formula  symmetry  theory  remark  mixing enthalpy with respect to I-4m2 In2BPAs2 and I-4m2 Al2BPAs2 [meV per atom]
AlIn3B2P2As4  C2  PBE+D3(BJ)  doubtful: it includes the strain energy of another functional's geometry  3.697